Simulation summary

formula, space group, method, elastic Debye temperature [K], measured
Ni, Fm-3m, PBE, 482.8, Debye temperature = 390 K (295 K)